DFT results

linear response in r²SCAN run on antiperovskite Ti3InC [Pm-3m] finished: electron-phonon coupling λ = 0.29
linear response in r²SCAN run on BaPdSn3 [I4mm] finished: electron-phonon coupling λ = 0.36
linear response in PBEsol run on Hf₄PdAg intermetallic [P4/mmm] finished: electron-phonon coupling λ = 0.42
linear response in PBEsol run on LaCuSiH [P3m1] finished: electron-phonon coupling λ = 0.46
linear response in PBEsol run on Zr₆AuBi intermetallic [Pm-3] finished: electron-phonon coupling λ = 0.42
linear response in PBEsol run on lithium niobium nitride (LiNb₂N₃) [Immm] finished: electron-phonon coupling λ = 1.26
linear response in PBEsol run on ZrSiS [R-3m] finished: electron-phonon coupling λ = 0.41
linear response in PBEsol run on Zr₂TcAg intermetallic [P4/mmm] finished: electron-phonon coupling λ = 0.63
linear response in PBEsol run on hafnium titanium gallium carbide (HfTiGaC) [P-3m1] finished: electron-phonon coupling λ = 0.21
linear response in PBEsol run on CaHgIn₂ intermetallic [Cmcm] finished: electron-phonon coupling λ = 0.59
linear response in PBEsol run on barium copper silicide (BaCuSi) [P6₃/mmc] finished: electron-phonon coupling λ = 0.50
linear response in r²SCAN run on erbium niobium carbide (ErNb₄C₅) [I4/m] finished: electron-phonon coupling λ = 0.86
linear response in PBEsol run on LaLuMg2 [Fm-3m] finished: electron-phonon coupling λ = 0.41
linear response in r²SCAN run on calcium rhodium hydride (CaRhH₃) [Pm-3m] finished: electron-phonon coupling λ = 0.16
linear response in PBEsol run on lanthanum rhodium phosphide (LaRhP) [I4₁md] finished: electron-phonon coupling λ = 0.63 [observed: electron–phonon coupling constant = 0.52]
linear response in PBEsol run on tin tantalum selenide (SnTa₂Se₄) [R-3m] finished: electron-phonon coupling λ = 1.13
linear response in PBEsol run on La₄Ac intermetallic [R-3m] finished: electron-phonon coupling λ = 2.27
linear response in PBEsol run on MoPt intermetallic [Pmma] finished: electron-phonon coupling λ = 0.51
linear response in PBEsol run on sodium aluminum silicide (NaAl₂Si₂) [P-3m1] finished: electron-phonon coupling λ = 0.45
linear response in PBEsol run on L12 Pd₃Au finished: electron-phonon coupling λ = 0.24
linear response in r²SCAN run on rubidium iridium arsenide (RbIr₂As₂) [I4/mmm] finished: electron-phonon coupling λ = 0.29
linear response in PBEsol run on BaPb [Cmcm] finished: electron-phonon coupling λ = 0.22
linear response in PBEsol run on pyrite-type PtBi2 [Pa-3] finished: electron-phonon coupling λ = 0.25
linear response in r²SCAN run on Li2CdB2 [P-6m2] finished: electron-phonon coupling λ = 0.57
linear response in PBEsol run on CaAuCd2 [Cmcm] finished: electron-phonon coupling λ = 0.31
linear response in PBEsol run on Zr₂CO [R-3m] finished: electron-phonon coupling λ = 0.46
linear response in PBEsol run on CaZn₂Al₂ intermetallic [I4/mmm] finished: electron-phonon coupling λ = 0.30
linear response in PBEsol run on technetium osmium carbide (Tc₂OsC) [P-6m2] finished: electron-phonon coupling λ = 0.38
linear response in r²SCAN run on C49 HfSi₂ finished: electron-phonon coupling λ = 0.25
linear response in PBEsol run on RuZn₃ intermetallic [Pm-3m] finished: electron-phonon coupling λ = 0.38
linear response in PBEsol run on CaAl₄ intermetallic [I4/mmm] finished: electron-phonon coupling λ = 0.44
linear response in PBEsol run on CaPt [P63/mmc] finished: electron-phonon coupling λ = 0.17